Within PET-OMat-S (machine-learned potential), CdS2Te3Zn4(0 1 0) (Cm) (8.3 Å thick layer) is found to have a surface energy σ of 0.23 J m-2.
The (010) surface of RbTlAu2I4 (I222) (8.5 Å film) was studied in PET-MAD-S 1.6 (machine-learned potential), where its surface energy σ equals 0.11 J m-2.
Within r2SCAN, PSc3(0 1 0) (Pnma) (4.1 Å thick layer) is found to have a surface energy σ of 1.60 J m-2.
Te(1 1 1) (Pm-3m) (10.9 Å thick layer) was studied in HSE12s+SOC (remark: doubtful: it includes the strain energy of another functional's geometry), where its surface energy σ equals 0.25 J m-2.
The (110) surface of SrMgLaIn (F-43m) (8.4 Å film) was studied in HSE06 (remark: doubtful: it includes the strain energy of another functional's geometry), where its surface energy σ equals 0.68 J m-2.
Within PBEsol, the (10-11) surface of LaV6Sn6 (P6/mmm) (8.4 Å film) is found to have a surface energy σ of 1.50 J m-2.
CaLa2Ni2(1 0 0) (Cmmm) (8.3 Å thick layer) was studied in r2SCAN+rVV10 (remark: doubtful: the cells may differ in a second way, such as a distortion that only some of them made, so their differences needn't come from the stated change), where its surface energy σ equals 0.90 J m-2.
AuI7Pb2(1 0 0) (P-1) (17.3 Å thick layer) was studied in PBEsol+D3(BJ) (remark: doubtful: it includes the strain energy of another functional's geometry), where its surface energy σ equals 0.34 J m-2.
The (100) surface of Pt2Ni5Ga2 (C2/m) (10.5 Å film) was studied in r2SCAN, where its surface energy σ equals 2.18 J m-2.
BaPdSi3(1 0 0) (I4mm) (6.6 Å thick layer) was studied in LDA (remark: doubtful: it includes the strain energy of another functional's geometry), where its surface energy σ equals 1.04 J m-2.
Se3SrZr(0 1 0) (Pnma) (3.9 Å thick layer) was studied in HSE06, where its surface energy σ equals 0.31 J m-2.
AgAu4Pt(0 1 0) (Cmc21) (7.4 Å thick layer) was studied in r2SCAN (remark: doubtful: the cells may differ in a second way, such as a distortion that only some of them made, so their differences needn't come from the stated change), where its surface energy σ equals 1.04 J m-2.